Computed values

Formula; Space group; Case; Theory; Volume strain ε_V [%]
cadmium sulfide (CdS); R3m; at a pressure of 3 GPa; HSE06; -4.466